Simulation summary

MgRhGe2 (Cmcm)
functional: r²SCAN
first-step mass loss due to Mg release: 8.9 %

Mg8Pt2Sn (C2/m)
functional: r²SCAN
first-step mass loss due to Mg release: 13.8 %